Within rev-vdW-DF2, AlH(CH$_{3}$)$_{2}$* → AlH(CH$_{3}$)* + CH$_{3}$* on the Al/Sc-terminated Al$_{3}$Sc(111) surface with 16.4 preadsorbed Al atoms/nm² (1.16 nm² of surface per periodic cell) (remark: the surface itself rearranges; counts from the reactant's rearranged layer) is found to have a length of the breaking Al-C bond in the transition state of 2.65 angstrom, an imaginary frequency of the transition state (magnitude, rigid slab) of 117 1/cm and a ZPE correction to the forward barrier of -0.02 eV.
Within rev-vdW-DF2, Al(C$_{2}$H$_{5}$)* + H* → Al* + C$_{2}$H$_{6}$* on the Al-terminated Al$_{3}$Ti(110) surface is found to have a length of the breaking Al-C bond in the transition state of 2.22 angstrom, a d(C–H) at the transition state for the incipient bond of 1.45 angstrom, an imaginary frequency of the transition state (magnitude, rigid slab) of 1348 1/cm, a Bader charge on the adsorbate in the transition state (net) of -0.24 e and a ZPE correction to the forward barrier of -0.03 eV.
Within rev-vdW-DF2, the reaction Al(iPr-amd)(CH3)2* → Al(iPr-amd)(CH3)* + CH3* on Al/Ni-terminated NiAl(110) (iPr-amd: N,N'-diisopropylacetamidinate) is found to have a length of the breaking Al-C bond in the transition state of 2.59 angstrom, an imaginary frequency of the transition state (magnitude, rigid slab) of 102 1/cm, a Bader charge on the adsorbate in the transition state (net) of -0.31 e and a ZPE correction to the forward barrier of 0.04 eV.
the reaction AlCpCl2* → AlCl2* + (Cp)* on Al-terminated θ-CuAl2(001) was studied in rev-vdW-DF2, where its length of the breaking Al-C bond in the transition state equals 3.22 angstrom, its imaginary frequency of the transition state (magnitude, rigid slab) equals 53 1/cm, its Bader charge on the adsorbate in the transition state (net) equals -2.58 e and its ZPE correction to the forward barrier equals -0.05 eV.
Within rev-vdW-DF2, the reaction AlCpCl2* → AlCl2* + (Cp)* on Al/Ir-terminated IrAl(110) is found to have a length of the breaking Al-C bond in the transition state of 3.54 angstrom, an imaginary frequency of the transition state (magnitude, rigid slab) of 132 1/cm, a Bader charge on the adsorbate in the transition state (net) of 0.03 e and a ZPE correction to the forward barrier of -0.06 eV.
Al(CH₂CHCH₂)Cl₂* → AlCl₂* + CH₂CHCH₂* on Al/Co-terminated CoAl(110) was studied in rev-vdW-DF2 (remark: the saddle has no imaginary mode on a rigid slab), where its length of the breaking Al-C bond in the transition state equals 2.73 angstrom, its Bader charge on the adsorbate in the transition state (net) equals -0.16 e and its ZPE correction to the forward barrier equals -0.01 eV.
the reaction Al(CH3CH(CH2)CH3)3F* → Al(CH3CH(CH2)CH3)2F* + CH3CH(CH2)CH3* on Al-terminated Al3Ta(110) was studied in rev-vdW-DF2 (remark: the barrier may be too low, as DFT didn't follow the whole path), where its length of the breaking Al-C bond in the transition state equals 2.79 angstrom, its imaginary frequency of the transition state (magnitude, rigid slab) equals 37 1/cm, its Bader charge on the adsorbate in the transition state (net) equals -0.96 e and its ZPE correction to the forward barrier equals 0.01 eV.
CH$_{3}$CH(CH$_{2}$)CH$_{3}$ transfer from adsorbed CpAl(CH$_{3}$CH(CH$_{2}$)CH$_{3}$)2 to the Al/Rh-terminated RhAl(110) surface to leave adsorbed CpAl(CH$_{3}$CH(CH$_{2}$)CH$_{3}$) was studied in rev-vdW-DF2, where its length of the breaking Al-C bond in the transition state equals 3.42 angstrom, its imaginary frequency of the transition state (magnitude, rigid slab) equals 20 1/cm, its Bader charge on the adsorbate in the transition state (net) equals -0.15 e and its ZPE correction to the forward barrier equals 0.03 eV.